DFT results

solid Mn(C2H12B2N)2 (C2H12B2N has SMILES [BH3-][N+]([BH3-])(C)C), molecular solid crystallizing in I-42d, primitive cell containing 4 formula units by rev-vdW-DF2 (remark: this method missed its lab check on differences between like compounds; probably too high, as the crystal has no thermal expansion or disorder) -> sublimation entropy at 298 K and 1 bar 198 J/(mol K)
clean (100) face of germanium with p(2×2)-ordered buckled dimers, band of the skeletal bend at N bonded to two C and Ge (mixed with the Ge-N stretch of N bonded to two C and Ge; skeletal bend at Ge bonded to three Ge and N; one mode per cell) at the reacting site after the step Hf(NMe2)4 → Hf(NMe2)3* + NMe2*, 1.3 nm² supercell by GGA-PBEsol (remark: not checked against measurements; another conformer than in r2SCAN+rVV10; the product may have lower forms; rough, from few k-points) -> infrared intensity (per cell, summed over both in-plane directions) 23 km/mol
Al(CH$_3$)$_3$ adsorbed on the Mo(321) surface with 1.8 preadsorbed acetylacetonate ligands per nm², 1.67 nm² cell, acac: acetylacetonate by rev-vdW-DF2 (remark: this method missed its lab check on clean surfaces; an adsorbed state may be short-lived; it may split as it lands; the layer has a lower arrangement that the search missed) -> adsorption energy (negative if bound) -2.11 eV
amorphous In-Ga-Zn-O (In:Ga:Zn = 3:2:1), O atom (bonded to 2 In, 1 Ga and 1 Zn; 3.94 Å from the defect) at an O vacancy holding one H (charge +1; as H on metal; the missing O was bonded to 2 In, 1 Ga and 1 Zn; nearest metals Ga at 1.8 Å, Zn at 2.1 Å, In at 2.2 Å, In at 2.5 Å and In at 3.4 Å) by LAK on r2SCAN geometries (remark: such values missed their lab check; a learned potential made the glass) -> quadrupole coupling C_Q of ¹⁷O -3.61 MHz
aqueous conversion of [Bi(C6H6O7)(H2O)5]⁺ (distorted dodecahedral, singlet, ligand bound by 1 alcohol OH and 2 carboxyl O, protonated at carboxyl O and coordinated alcohol O) to [Bi(C6H6O7)(H2O)4]⁺ (pentagonal bipyramidal, singlet, ligand bound by 1 alcohol OH and 2 carboxyl O, protonated at carboxyl O and coordinated alcohol O), balanced by liquid water; ligand, in any protonation state: citrate by PBE0-D3(BJ)/SMD//B3LYP-D4 with no outer waters (remark: not checked against measurements) -> standard Gibbs energy change at 25 °C -1.7 kJ/mol
*WO(C$_2$H$_5$)F$_3$ + *H → *WOF$_3$ + *C$_2$H$_6$ on W(110) by r2SCAN+rVV10//rev-vdW-DF2 (remark: the same calculation in rev-vdW-DF2 missed its lab check) -> activation barrier from the separately adsorbed reactants 1.29 eV
non-crystalline Si$_4$O$_5$N$_2$, reaction Si-N + HCl → Si-Cl + H-N of one molecule with one Si-N bond, in the product, attacked Si[2O, 2N] on a representative 1.73 Å bond, leaving N[3Si] at 107° and 129° to the bond by r2SCAN+rVV10 (remark: a learned potential made the glass; the attacked bond doesn't fully break) -> distance from the attacked Si to the leaving N 1.89 Å, distance from the attacked Si to the molecule's Cl 2.26 Å, distance from the molecule's Cl to the transferred H 2.33 Å, distance from the leaving N to the transferred H 1.05 Å
diffusion of the pair of substitutional Si and a vacancy on Ta sites along the (11-21) twin boundary in WC-type TaN by RPBE (remark: not checked against measurements; not relaxed in its magnetic state) -> migration barrier in the easiest direction minus the bulk's -0.56 eV, migration barrier in the easiest direction minus the bulk's, plus the segregation energy -3.17 eV
wurtzite InN [P63mc], La on In's site, neutral, 1e20 defects/cm³ by HSE06 (partly with r2SCAN force constants) + T-matrix and Boltzmann transport (remark: the same calculation in r2SCAN missed its lab check) -> mean phonon-defect scattering rate (0.5 THz) 0.040 ns⁻¹, mean phonon-defect scattering rate (1 THz) 0.71 ns⁻¹, mean phonon-defect scattering rate (1.5 THz) 5.1 ns⁻¹, mean phonon-defect scattering rate (2 THz) 41 ns⁻¹, mean phonon-defect scattering rate (3 THz) 38 ns⁻¹, mean phonon-defect scattering rate (4 THz) 16 ns⁻¹
B$_2$H$_6$ adsorbed on F-terminated Si(100)-(2×1) with one F per dimer atom, undissociated, 0.85 molecules/nm² by ωB97M-V//r2SCAN+rVV10 (remark: not checked against measurements) -> adsorption energy (negative if bound) -0.29 eV
amorphous SiO$_2$ with an amorphous HfO$_2$ overlayer, O atom (bonded to 3 Hf at 1.97 to 2.09 Å; 3.8 Å from the defect's centre; 3.2 Å into the amorphous HfO2 from the other interface) at an O vacancy (charge +1; spin moment 1 μB; 5.5 Å into the amorphous HfO2 from the interface) in a stack by HSE06 ΔSCF (remark: atoms' shifts narrowly missed their lab check; one small model of the interface; the mean of any spin-split line) -> core-level O 1s binding-energy shift (relative to the same atom without the defect) 0.27 eV
amorphous In-Zn-O with In:Zn = 1:2, O atom (bonded to 1 In and 3 Zn; 3.13 Å from the defect) at an O vacancy with one H 4.2 Å away (charge -1; as H on metal; the missing O was bonded to 2 In and 2 Zn; the metals nearest to the vacant site are In at 1.6 Å, Zn at 2.0 Å, Zn at 2.5 Å, In at 3.1 Å and Zn at 3.3 Å) by r²SCAN (remark: such values missed their lab check; a learned potential made the glass; it may ionize in a larger cell; metals trap two of the electrons, and in HSE06 such forms are almost never as stable as charge +1) -> quadrupole coupling C_Q of ¹⁷O -2.52 MHz, field-gradient asymmetry η 0.13